Simulation summary

(110)-oriented Al2SiSe surface (I-42d), 4.0 Å film
functional: SevenNet-l3i5 (machine-learned potential)
E_surf: 0.47 J m-2

Hf-Ga-Al compound HfGaAl (P4/nmm), (001) facet, 14.0 Å film
functional: r2SCAN
E_surf: 1.66 J m-2